compound & system & theory & remark & result \\
\hline
Sn-substituted 2H-MoTe2 (P63/mmc, 4.17% of Mo replaced, N_Sn = 5.4×10²⁰ cm⁻³) & bulk layered crystal, periodic array of neutral dopants, at the undoped r2SCAN+rVV10 lattice & r2SCAN+rVV10 & not checked against measurements & mean linear lattice strain if the cell were freed 0.395 %; lattice strain along c if the cell were freed -0.358 %; lattice strain perpendicular to c if the cell were freed 0.771 %; linear lattice strain per dopant density 7.30 Å³; calculated change in the band gap from the dopants' lattice strain alone -0.039 eV \\
R3m-phase InGaZnO4 doped on the Zn site at Pb/(Pb + Zn) = 11.1 at.% (1.4×10²¹ Pb atoms/cm³) & crystal with Ga and Zn in separate layers, periodic array of neutral dopants, at the undoped r2SCAN lattice & DFT-r2SCAN & not checked against measurements & mean linear lattice strain if the cell were freed 0.672 %; lattice strain along c if the cell were freed 1.360 %; lattice strain perpendicular to c if the cell were freed 0.328 %; linear lattice strain per dopant density 4.93 Å³; calculated change in the band gap from the dopants' lattice strain alone -0.095 eV \\
bulk InSb (F-43m) in which 3.12% of the indium sites are occupied by aluminum (impurity density 4.5×10²⁰ cm⁻³) & periodic array of neutral dopants, at the undoped r2SCAN+rVV10 lattice & DFT-r2SCAN & not checked against measurements & mean linear lattice strain if the cell were freed -0.184 %; linear lattice strain per dopant density -4.09 Å³; calculated change in the band gap from the dopants' lattice strain alone 0.034 eV \\
Cl-substituted 2H-MoSe2 (P63/mmc, 1.56% of Se replaced, N_Cl = 5.0×10²⁰ cm⁻³) & bulk layered crystal, periodic array of neutral dopants, at the undoped r2SCAN+rVV10 lattice, site symmetry 3m & r2SCAN+rVV10 & not checked against measurements; another form is close in energy, and other methods may prefer it; rough, as the carriers share unlike valleys & mean linear lattice strain if the cell were freed -0.097 %; lattice strain along c if the cell were freed -0.138 %; lattice strain perpendicular to c if the cell were freed -0.077 %; linear lattice strain per dopant density -1.92 Å³; calculated change in the band gap from the dopants' lattice strain alone -0.006 eV \\
InAlP2 (P-4m2) with Mg on 12.5% of the In sites (1.4×10²¹ cm⁻³) & ordered alloy, periodic array of neutral dopants, at the undoped r2SCAN lattice & DFT-r2SCAN & not checked against measurements & mean linear lattice strain if the cell were freed -0.114 %; lattice strain along c if the cell were freed 0.507 %; lattice strain perpendicular to c if the cell were freed -0.424 %; linear lattice strain per dopant density -0.84 Å³; calculated change in the band gap from the dopants' lattice strain alone -0.038 eV \\
bulk AlAs (F-43m) in which 3.12% of the aluminum sites are occupied by cadmium (impurity density 6.8×10²⁰ cm⁻³) & periodic array of neutral dopants, at the undoped r2SCAN lattice & DFT-r2SCAN & not checked against measurements & mean linear lattice strain if the cell were freed 0.211 %; linear lattice strain per dopant density 3.09 Å³; calculated change in the band gap from the dopants' lattice strain alone 0.010 eV \\
rutile GeO2 (P42/mnm) with H on 3.12% of the O sites (2.2×10²¹ cm⁻³) & periodic array of neutral dopants, at the undoped r2SCAN lattice & DFT-r2SCAN & not checked against measurements & mean linear lattice strain if the cell were freed 0.485 %; lattice strain along c if the cell were freed 0.340 %; lattice strain perpendicular to c if the cell were freed 0.557 %; linear lattice strain per dopant density 2.17 Å³; calculated change in the band gap from the dopants' lattice strain alone -0.188 eV \\
ZnSe (F-43m) with Na on 1.56% of the Zn sites (3.4×10²⁰ cm⁻³) & periodic array of neutral dopants, at the undoped r2SCAN lattice & DFT-r2SCAN & not checked against measurements & mean linear lattice strain if the cell were freed 0.143 %; linear lattice strain per dopant density 4.16 Å³; calculated change in the band gap from the dopants' lattice strain alone -0.018 eV \\
Si3Ge:Se (P-4m2, [Se] = 7.5×10²⁰ cm⁻³, 6.25% of Ge sites) & ordered alloy, periodic array of neutral dopants, at the undoped r2SCAN lattice & DFT-r2SCAN & not checked against measurements & mean linear lattice strain if the cell were freed 0.057 %; lattice strain along c if the cell were freed 0.229 %; lattice strain perpendicular to c if the cell were freed -0.029 %; linear lattice strain per dopant density 0.76 Å³; calculated change in the band gap from the dopants' lattice strain alone -0.009 eV \\
2H-MoTe2 (P63/mmc) with Ta on 4.17% of the Mo sites (5.4×10²⁰ cm⁻³) & bulk layered crystal, periodic array of neutral dopants, at the undoped r2SCAN+rVV10 lattice & r2SCAN+rVV10 & not checked against measurements; rough, as the carriers share unlike valleys & mean linear lattice strain if the cell were freed -0.006 %; lattice strain along c if the cell were freed -0.563 %; lattice strain perpendicular to c if the cell were freed 0.273 %; linear lattice strain per dopant density -0.11 Å³; calculated change in the band gap from the dopants' lattice strain alone -0.037 eV \\
GaN in the P63mc structure containing 6.1×10²⁰ zirconium impurities per cubic centimeter on 1.39% of the gallium lattice positions & periodic array of neutral dopants, at the undoped r2SCAN lattice & DFT-r2SCAN & not checked against measurements & mean linear lattice strain if the cell were freed 0.260 %; lattice strain along c if the cell were freed 0.246 %; lattice strain perpendicular to c if the cell were freed 0.267 %; linear lattice strain per dopant density 4.26 Å³; calculated change in the band gap from the dopants' lattice strain alone -0.052 eV \\
germanium (space group Fd-3m) substitutionally doped with beryllium to 6.8×10²⁰ atoms/cm³ (1.56 atomic percent) & periodic array of neutral dopants, at the undoped r2SCAN lattice & DFT-r2SCAN & - & mean linear lattice strain if the cell were freed -0.256 %; linear lattice strain per dopant density -3.74 Å³ \\